dissociation of adsorbed SiF$_2$CH$_3$ into SiFCH$_3$* and F* on Si-terminated C54 TiSi$_2$(111) by RPBE//rev-vdW-DF2 => intrinsic activation energy of the surface step, from the adsorbed reactant 0.29 eV
benzene adsorbed on α-cristobalite SiO2(101) with 2.4 OSiMe3 and 2.4 OH per nm², undissociated, 0.61 molecules/nm² by HSE06-D3//r2SCAN+rVV10 (remark: not checked against measurements; one of several forms of this termination) => adsorbate binding energy E$_b$ (more negative = stronger binding) -0.56 eV
amorphous indium gallium zinc oxide with an atomic ratio of In:Ga:Zn = 1:1:2, Zn atom (bonded to 4 O; 3.56 Å from the defect) at an O vacancy (charge +2; the missing O was bonded to 1 In, 1 Ga and 2 Zn; nearest metals Zn at 1.7 Å, In at 2.3 Å, Ga at 2.5 Å, Zn at 3.1 Å and Zn at 3.3 Å) by DFT (r2SCAN) (remark: such values missed their lab check; a learned potential made the glass; includes a lasting rearrangement of the glass) => C_Q (e²qQ/h) of ⁶⁷Zn 17.9 MHz, EFG tensor asymmetry 0.54
MnP-type NiSi (space group Pnma), Pd migration by the vacancy mechanism, path: the lowest for long-range travel, on Ni's site, paired with a vacancy of Ni by RPBE (remark: a rival form or path lies close; not checked against measurements) => lowest principal value of the elastic dipole difference, saddle point minus orientation-averaged ground state (positive = expansive) 1.8 eV, second-largest eigenvalue of the migration dipole tensor P$_{sad}$ − ⟨P$_{gs}$⟩, ground state averaged over its orientations, positive sign for dilation 5.6 eV, maximum eigenvalue of the elastic dipole difference P$_{saddle}$ − ⟨P$_{gs}$⟩, with ⟨ ⟩ the average over orientations (positive = expansive) 7.5 eV
Al$_3$Sc (scandium trialuminide) (space group Pm$\bar{3}$m), oxygen trapped by the scandium vacancy, O coordinated by 3 Al, vacancy formation energy included, O from H$_2$O releasing H$_2$, removed Sc referenced to elemental Sc by PBEsol on rescaled r2SCAN geometries (remark: not checked against measurements) => solution energy without ZPE correction 2.00 eV, zero-point-corrected dissolution energy (zero-point term from r²SCAN) 1.79 eV
aqueous cleavage of the Si-O bond of SiH-O at a corner of the cage Si4O6, whose other corners bear H (a cluster model of hydrogen silsesquioxane) by OH⁻, associative pathway, 3 additional explicit waters, etchant concentration 1 mol/L by ωB97M-V/SMD//B3LYP-D4 (remark: this method missed its lab check; the change with temperature is unreliable; rough, as its top isn't a saddle) => Δ‡G at 80 °C (greatest increase from the reactants or any preceding local minimum) 54.3 kJ/mol, log10 of the Eyring rate constant per bond (s⁻¹) at 80 °C and 1 M etchant 4.8
La in place of Hf paired with a vacancy of O at the 180° domain wall on (010) in polar orthorhombic (Pca21) Hf0.5Zr0.5O2, with the tetragonal pattern reversed and the polar layers in register, which is locally Pbca, cations ordered in planes that alternate along c, charge +1, defect at (0, 0, 0) and (0.25, -0.25, 0.25) of the non-polar parent's cell, 3-fold O site, one defect per 53 Å² of wall by PBEsol on r2SCAN+rVV10 geometries (remark: not checked against measurements; the defect's form is only metastable; uncorrected for its images' field, which can attract the wall) => E$_{bind}$ (defect–wall, positive when attractive) 0.066 eV, absolute value of the defect energy difference between the two domains 0.001 eV
zinc-blende boron phosphide by hybrid DFT (HSE06) => B self-force constant (same in all directions) 21.0 eV/Å²
gas-phase dissociation Ta(NtBu)(NMe2)⁺ → Ta(NtBu) + NMe2⁺ by ωB97M-V//ωB97X-D3(BJ) (remark: not checked against measurements; a ground state's spin is unsure; the ion is taken intact, though it has a lower isomer) => D(0 K) 6.37 eV
the reaction CH3CCH* → CH3C* + CH* on Al-terminated Al3Ti(110) by harmonic transition-state theory on r2SCAN+rVV10//rev-vdW-DF2 (remark: the same calculation in rev-vdW-DF2 missed its lab check on barriers) => log10 k$_{fwd}$ (s⁻¹) at 200 °C 2.6, log10 k$_{fwd}$ (s⁻¹) at 300 °C 4.4, log10 k$_{fwd}$ (s⁻¹) at 400 °C 5.7, log10 of the reverse rate coefficient in s⁻¹ per surface site at 300 °C, for unit coverages of the reacting species 6.9, log₁₀ of the surface reaction probability per collision from the gas phase at 300 °C 0.0
self-supporting (011)-cut sheet of orthorhombic HfO$_2$ (polar space group Pmn2_1, No. 31) made up of 5 layers of cations, indexed on a 3.4 × 5.1 × 3.8 Å cell, with 1 × (OH⁻ added on the positive face and H⁺ added on the negative face) per 43 Å² cell, faces named by its polarization as cut by r2SCAN+rVV10 (remark: not checked against measurements; the film left that phase as it relaxed, and what it became depends on the search; rough, as the bare film leaves this phase) => H$_2$O uptake energy of the bare film, normalised to the number of charge pairs placed on its faces (negative if favourable) -0.508 eV
free pair of neutral potassium and molybdenum atoms, most stable electronic state found, E = 0 for the dissociated atoms by scalar-relativistic CCSD(T) (remark: not checked against measurements) => V(r = 0.35 Å) 3930.2 eV, V(r = 0.4 Å) 2720.7 eV, V(r = 0.45 Å) 1944.9 eV, V(r = 0.5 Å) 1435.5 eV, V(r = 0.6 Å) 833.2 eV, V(r = 0.7 Å) 510.0 eV